First-principles data

r2SCAN predicts that Co2Y2Zn in C2/c has a log moment slope with log volume of 3.84 and a hydrostatic bulk modulus of 69.3 GPa.
r2SCAN predicts that CuCr4SnSe8 in F-43m has a log moment slope with log volume of 0.55 and a hydrostatic bulk modulus of 70.0 GPa.
r2SCAN gives Ti7Ga2 in P-3m1 a log moment slope with log volume of 7.16 and a hydrostatic bulk modulus of 110 GPa.
r2SCAN+U gives Ag2Co3O14P4 in P-1 a log moment slope with log volume of 0.02 and a hydrostatic bulk modulus of 102 GPa.
r2SCAN predicts that IrPdTi2 in P4/mmm has a log moment slope with log volume of 1.13 and a hydrostatic bulk modulus of 196 GPa.
r2SCAN predicts that CoFe6 in C2/m has a log moment slope with log volume of 0.49 and a hydrostatic bulk modulus of 187 GPa.
r2SCAN gives CoNPdSr2 in P4/mmm a log moment slope with log volume of 0.75 and a hydrostatic bulk modulus of 68.2 GPa.
r2SCAN predicts that CrGePO in P4/nmm has a log moment slope with log volume of 0.27 and a hydrostatic bulk modulus of 48.3 GPa.
r2SCAN predicts that GaIr2Ni in P4/mmm has a log moment slope with log volume of 2.36 and a hydrostatic bulk modulus of 262 GPa.
r2SCAN predicts that AlTiZn in Imma has a log moment slope with log volume of 1.62 and a hydrostatic bulk modulus of 118 GPa.
r2SCAN predicts that Al3Mn2Si2 in Cm has a log moment slope with log volume of 12.2 and a hydrostatic bulk modulus of 123 GPa.
r2SCAN predicts that FeIr4La2P3 in P-4m2 has a log moment slope with log volume of 0.75 and a hydrostatic bulk modulus of 186 GPa.
r2SCAN predicts that CoCr2Ru in Immm has a log moment slope with log volume of 1.43 and a hydrostatic bulk modulus of 162 GPa.
r2SCAN gives YZr2Fe9 in R-3m a log moment slope with log volume of 0.84 and a hydrostatic bulk modulus of 138 GPa.
r2SCAN+rVV10 predicts that simple cubic Bi has a log moment slope with log volume of 6.17 and a hydrostatic bulk modulus of 49.3 GPa. In the lab, Bi (R-3m) shows a bulk modulus of 32 GPa (298 K).
r2SCAN+U predicts that Ca2CoO6Pt in P-1 has a log moment slope with log volume of 0.53 and a hydrostatic bulk modulus of 163 GPa.
r2SCAN predicts that Y5Al2Ge in I4/mcm has a log moment slope with log volume of -2.71 and a hydrostatic bulk modulus of 54.9 GPa.
r2SCAN gives Ni3Sn-type Co3Cr a log moment slope with log volume of 1.47 and a hydrostatic bulk modulus of 166 GPa.
r2SCAN predicts that Nb2(PO4)3 in C2/c has a log moment slope with log volume of 0.41 and a hydrostatic bulk modulus of 69.4 GPa.
r2SCAN predicts that Fe2NiP2Ru in Pmc21 has a log moment slope with log volume of 1.16 and a hydrostatic bulk modulus of 217 GPa.
r2SCAN predicts that CoMn2N4Ru in P1 has a log moment slope with log volume of 2.73 and a hydrostatic bulk modulus of 111 GPa.
r2SCAN predicts that MoNi2Pt9 in P4/mmm has a log moment slope with log volume of 1.98 and a hydrostatic bulk modulus of 247 GPa.
r2SCAN gives Ru4Ti3V in Pmmm a log moment slope with log volume of 3.51 and a hydrostatic bulk modulus of 233 GPa.
r2SCAN predicts that GaMn3V2 in Cmmm has a log moment slope with log volume of 1.21 and a hydrostatic bulk modulus of 95.8 GPa.